* hexagonal BN, defect pair of a Si-on-B substitution and a B-site vacancy, at the measured lattice, charge -2, atom: B with 4 N at 1.54 to 1.63 Å, 2.9 Å from the defect: HSE06 ΔSCF on r2SCAN geometries (remark: such values missed their lab check, which had only other elements) core-level B 1s binding-energy shift (relative to the perfect crystal) -1.65 eV